Calculated properties

1. Li4Zn4AsP3 (P-43m): DFT (LDA) ΔEf -0.57 eV per atom
2. stishovite (silica), (0 0 1)-oriented surface, 6.7 Å thick: PBE+D3(BJ) ionization potential 6.80 eV [observed: SiO2 (amorphous): ionisation energy 9.4 eV]